Formula & Symmetry & Case & Theory & Remark & Result \\
\hline
Si4O5N2 with an amorphous structure & - & reaction Si-N + HCl → Si-Cl + H-N of one molecule with one Si-N bond, at one 1.84 Å bond picked for a low product, with the attacked Si bonded to 3 O and 1 N, and the leaving N to 3 Si at angles of 110° and 142° to the bond, at the transition state & r2SCAN+rVV10 & a learned potential made the glass & Bader charge of the attacked Si 3.15 e; Bader charge of the leaving N -2.21 e; Bader charge of the molecule's Cl -0.38 e; Bader charge of the transferred H 0.34 e \\
amorphous Si3N4 with 4.3 NH2 and 4.3 NH per nm² & - & etch step (*N)2(*NH)SiF + HCl(g) → (*N)(*NH)SiClF + *NH (HCl breaking the Si-N back bond (to *N)), at the Si that starts bonded to F at 1.61, N at 1.70, N at 1.78 and N at 1.82 Å, whose 1.78 Å bond breaks, 1.16 nm² cell & HSE06-D3(BJ)//r2SCAN+rVV10 & one patch of a glass that a learned potential made; one site of one small amorphous model; the surface is metastable, as it has a lower form & calculated gap of the thin slab with its surface states (before the step) 4.58 eV; highest occupied level of the slab (before the step, relative to vacuum) -5.38 eV; lowest unoccupied level of the slab (before the step, relative to vacuum) -0.80 eV \\
vacancy-compensated Y-doped Pca2₁ HfO2, Y on 12.5% of cation sites and vacancies on 3.12% of O sites & - & (001) layer under equibiaxial strain of 0%, one Hf28Y4O62 special quasi-random cell, domain-wall-free polarization reversal through the tetragonal phase & DFT (PBEsol) & not checked against measurements; the tetragonal structure is distorted & switching barrier 37.0 meV per formula unit; energy of the reversed state relative to the start, with the dopants left in place 33.9 meV per formula unit; spontaneous polarization (half the charge switched along c) 38.1 μC/cm² \\
monoclinic hafnia & - & Mg–Nb complex (MgHf–NbHf), most stable configuration of each charge state & DFT (r2SCAN) & not checked against measurements & lowest principal value of the elastic dipole (positive if it expands the crystal) (charge -1, Fermi level at the valence band top) -8.0 eV; middle principal value of the elastic dipole (positive if it expands the crystal) (charge -1, Fermi level at the valence band top) -4.6 eV; highest principal value of the elastic dipole (positive if it expands the crystal) (charge -1, Fermi level at the valence band top) -1.1 eV \\
amorphous gallium zinc oxide with an atomic Ga:Zn ratio of 5:1 & - & O atom (bonded to 2 Ga and 1 Zn; 3.20 Å from the defect) at an O vacancy (charge 0; the missing O was bonded to 1 Ga and 2 Zn; nearest metals Ga at 1.5 Å, Zn at 1.6 Å, Zn at 2.5 Å, Ga at 3.2 Å and Ga at 3.5 Å) & HSE06 on r2SCAN geometries & such values missed their lab check; a learned potential made the glass & quadrupole coupling C_Q of ¹⁷O 5.94 MHz \\
a-SiO2 with F coverage of 4.1 nm⁻² & - & O atom (bonded to C and Hf; one of 3 alike) of intact adsorbed Hf(OMe)4, areal coverage of 0.69 per square nanometer & r2SCAN ΔSCF on r2SCAN+rVV10 geometries & its lab check passed, but had no case like this; one small patch, and a learned potential made the glass; the surface is metastable, as it has a lower form; at best metastable, as a reacted form is lower & core-level O 1s binding energy (from the vacuum level of the adsorbate-free surface, calibrated to one measured line) 537.58 eV; core-level O 1s binding-energy shift (relative to the substrate's own line) -1.23 eV; initial-state part of the O 1s shift (relative to the substrate's own line) -0.87 eV; final-state (screening) part of the O 1s shift (relative to the substrate's own line) -0.36 eV \\
clean (100) surface of silicon with p(2×2) ordering of buckled dimers & - & surface Si atom (bonded to 3 Si, and to N of the adsorbate; 0.3 Å below the adsorbate-free surface's top heavy atom; one of 2 alike) beside intact adsorbed Ta(NtBu)(NEt2)3, areal coverage of 0.42 per square nanometer & r2SCAN on r2SCAN+rVV10 geometries & at best metastable, as a reacted form is lower & Bader charge of Si (ground state) 0.41 e; Bader charge of Si (with the core hole, counting its charge) -0.51 e; range of the initial-state Si 2p3/2 shifts over the like atoms (highest less lowest) 0.06 eV \\
F-covered amorphous Al2O3 (7.2 F atoms/nm²) & - & ligand transfer F* + Ga(NMe2)3 → NMe2* + GaF(NMe2)2, which hands NMe2 to a top Al atom (originally bonded to 2 O and 2 F), 1.11 nm² surface cell & r2SCAN+rVV10 & one patch of a glass that a learned potential made; the surface is metastable, as it has a lower form & N-Al distance at the transition state (a bond that the reaction forms) 1.81 Å; Ga-F distance at the transition state (a bond that the reaction forms) 2.11 Å; Ga-N distance at the transition state (a bond that the reaction breaks) 2.90 Å; lower bound on the transition state's imaginary frequency 61 cm-1 \\
4H-SiC & P63mc & Ca on Si's site, 4H polytype, quasi-cubic (k) Si site, charge -2 & PBEsol (partly with r2SCAN force constants) + T-matrix & not checked against measurements; the defect's scattering is probably a little low; a charged defect's resonance can depend on the cell's size; from a small supercell, whose images affect the defect strongly & lowest resonant phonon-scattering frequency (sharp or broad, from the scattering phase shifts) 4.7 THz \\
amorphous indium zinc oxide with an atomic In:Zn ratio of 1:1 & - & Zn atom (bonded to 5 O; to 4 O without the defect; 2.31 Å from the defect) at interstitial H (charge +1; as a hydroxyl; nearest metals Zn at 2.3 Å, Zn at 2.3 Å, Zn at 2.6 Å, In at 2.6 Å and In at 2.8 Å) & DFT (r2SCAN) & such values missed their lab check; a learned potential made the glass & quadrupole coupling C_Q of ⁶⁷Zn -22.0 MHz; field-gradient asymmetry η 0.66 \\
MoSe2 (2H polytype, P63/mmc) containing 6.7×10²⁰ Hf atoms per cm³ on 4.17% of its Mo lattice sites & - & bulk layered host at its undoped r2SCAN+rVV10 lattice constants, regularly spaced neutral dopants, without spin-orbit effects & HSE06 on r2SCAN+rVV10 geometries & not checked against measurements; its carriers are neither clearly free nor bound; the valence band edge is ill-defined & calculated mean energy of the impurity band in the gap (above the valence band edge) 0.10 eV; calculated bottom of the impurity band in the gap (above the valence band edge) 0.05 eV; calculated top of the impurity band in the gap (above the valence band edge) 0.21 eV; filling of the impurity band in the gap 6 %; share on Hf of the impurity band in the gap 9 %; share on Hf's neighbors of the impurity band in the gap 10 % \\
α-quartz germania & - & F–vacancy complex (FO–VO), most stable configuration of each charge state & DFT (r2SCAN) & not checked against measurements & relaxation volume (charge +1, Fermi level at the valence band top) -10.5 Å³; relaxation volume (charge +1, Fermi level at the conduction band bottom) -3.8 Å³; slope of the formation energy with tensile biaxial strain in the (001) plane (charge +1, Fermi level at the valence band top) 52 meV/%; slope of the formation energy with tensile strain under uniaxial stress along [100] (charge +1, Fermi level at the valence band top, minimum over orientations) 7 meV/%; slope of the formation energy with tensile strain under uniaxial stress along [100] (charge +1, Fermi level at the valence band top, maximum over orientations) 34 meV/% \\
NH3 + F → NH2 + HF reaction with all species adsorbed on Co/Si-terminated CoSi2(110) & - & - & optB88-vdW//rev-vdW-DF2 & the same calculation in rev-vdW-DF2 missed its lab check & activation barrier from the separately adsorbed reactants 1.48 eV \\
TiSi2 & Cmcm & Y on Ti's site & DFT (r2SCAN) & not checked against measurements & solution energy (against bulk Y and bulk Ti) 1.26 eV \\
gaseous AlMe2(NEt2) & - & name: (diethylamido)dimethylaluminium & binary-encounter-Bethe (BEB) theory on G0W0 levels//ωB97X-D3(BJ) & not checked against measurements & total electron-impact ionization cross section at 10 eV 0.299 Å²; total electron-impact ionization cross section at 12 eV 1.04 Å²; total electron-impact ionization cross section at 15 eV 3.56 Å²; total electron-impact ionization cross section at 20 eV 9.24 Å²; total electron-impact ionization cross section at 30 eV 17.2 Å²; total electron-impact ionization cross section at 50 eV 23.3 Å² \\
bare AlN(10-10) & - & C atom (in C6H18N3Ti; bonded to 3 H and N; C-N 1.46 Å) of the adsorbed product of the step Ti(NMe2)4 → Ti(NMe2)3* + NMe2*, coverage 1.08 per nm² & r2SCAN on r2SCAN+rVV10 geometries & the product may have lower forms & Bader charge of C (ground state) 0.33 e; Bader charge of C (with the core hole, counting its charge) -0.79 e; adsorbate's gain of Bader electrons with the core hole (which overstates the charge transfer) 0.19 \\
In2O3 (Ia-3) with Ce on 3.12% of the In sites (9.5×10²⁰ cm⁻³) & - & periodic array of neutral dopants, site beside 6 O, at the undoped r2SCAN lattice, site symmetry 2, no spin-orbit coupling & TASK on r2SCAN geometries & not checked against measurements; another form is close in energy, and other methods may prefer it; dopant states pin the Fermi level, so the carrier count is an estimate & share of the conduction band edge on Ce 0.4 %; spin splitting of the conduction band edge (minority minus majority) 0.003 eV \\
protolytic ligand substitution of Ta(CH3)3Cl2(g) with CH3C(O)OH(g) that produces Ta(CH3C(O)O)(CH3)3Cl(g) and releases HCl(g) & - & - & transition-state theory with Eckart tunneling on ωB97M-V//ωB97X-D3(BJ) & this method missed its lab check on rates & log10 of the reaction probability per collision (100 °C, high-pressure limit) -5.4; log10 of the reaction probability per collision (200 °C, high-pressure limit) -5.5; log10 of the reaction probability per collision (300 °C, high-pressure limit) -5.6; log10 of the reaction probability per collision (400 °C, high-pressure limit) -5.6 \\
hexagonal La2O3 & P-3m1 & Sb on La's site, net spin 0 μB at charge +2 and 1 μB at charge +1, in a metastable form at charge +2 & DD-r2SCAN + one-dimensional multiphonon theory with HSE06 coupling & one charge is never the lowest (negative U); from an extrapolated curve; other routes probably dominate; such values missed their lab check badly, and real capture can be far faster & direct multiphonon capture cross-section at 300 K (electron capture at charge +2) 1.5e-21 cm² \\
formation of In(NH2)2(NH3)(OOH) and In(NH2)3(NH3) from H2O2 and In(NH2)2(NH3)(NHIn(NH2)2(NH3)) in an aqueous medium & - & 1 M undissociated species in pure water, implicit solvent only & r2SCAN-D4/SMD//B3LYP-D4 & checked against only a few measurements & Gibbs energy of reaction at 25 °C -27.7 kJ/mol \\
an O vacancy near the interface of SiO2 on Si(001) (model 2) & - & 1.4 Å into the Si from interface 1, total charge 0, reaction: Si-Si + HCl → Si-Cl + H-Si & RPBE & one path at one site in one model; may include a change elsewhere in the stack; not checked against measurements & forward barrier 1.50 eV; reverse barrier 1.30 eV; reaction energy (final less initial state) 0.20 eV \\
dissociation of adsorbed O3 into adsorbed O2 and O on Rh(211) with 1.7 preadsorbed Cp ligands per nm² & - & surface cell area 1.78 nm² & RPBE//rev-vdW-DF2 & the search may have missed a lower arrangement of the layer; no saddle was found on the path & energy of the proposed path's top relative to the gas-phase reactant -2.54 eV \\
zinc-blende GaP & F-43m & Si on Ga's site next to Si on Ga's site, charge +1, spin 1/2, about C2v symmetry, nucleus: Ga with 4 P at 2.36 to 2.37 Å, 6.69 Å from the atom with the most spin, mean of 2 alike & r2SCAN on HSE06 geometries & the isotropic part lacks core polarization; in a test radical the isotropic part was over 25% off the all-electron value & isotropic ⁶⁹Ga hyperfine coupling a 10.6 MHz; axial ⁶⁹Ga hyperfine coupling b (A∥ = a + 2b) 0.21 MHz \\
Ni(PF3)4(ads) on the mixed Ni–Si termination of NiSi(010) (unit cell edges b < a < c) & - & - & rev-vdW-DF2 & this method missed its lab check on binding energies; the surface itself rearranges & harmonic free energy of adsorption at 10 Pa (200 °C) 0.86 eV; harmonic free energy of adsorption at 10 Pa (300 °C) 1.12 eV; harmonic free energy of adsorption at 10 Pa (400 °C) 1.37 eV \\